Simulation summary

formula; space group; system; functional; remark; surface energy [J/m2]
In2SeS2; I41md; (110) face; r²SCAN; -; 0.36
AlSi3C3N; P3m1; (10-10) face; r²SCAN; may be polar; 3.19